DFT results

Crystal, Space group, Case, Method, Defect formation energy [eV]
InAuPt₆, P4/mmm, "neutral Pt on the Au site, relative to the pure elements, supercell of 32 atoms", PET-OMat-S (machine-learned potential), -0.23
Sc₃GeN₂, P6₃/mmc, "neutral N self-interstitial, relative to the pure elements, supercell of 36 atoms", DFT (PBEsol), -0.06